Simulation summary

r²SCAN+rVV10 predicts that a Br atom (no bond to the surface; accepting 3 H bonds from N) of reacted HBr (split into Br (with no bond to the surface) and H (on N)) on NH2- and NH-covered beta-phase Si3N4(10-10) (4.5 and 4.5 per nm², respectively) (coverage = 0.76/nm2) (remark: other products may be lower) has a shortest hydrogen-bond length from H to its acceptor (accepted from N) of 2.27 Å and a height above the adsorbate-free surface's top heavy atom of 0.8 Å.

r²SCAN+rVV10 gives an I atom (no bond to the surface; accepting 3 H bonds from N; one of 2 alike) of reacted SiH2I2 (split into SiH2 (on N) and 2 × I (with no bond to the surface)) on TiN(111), with a full layer of NH in the places of the next N (coverage 1.08 per nm²) (remark: an idealized termination; other products may be lower) a shortest hydrogen-bond length from H to its acceptor (accepted from N) of 2.36 Å and a height above the adsorbate-free surface's top heavy atom of 3.0 Å.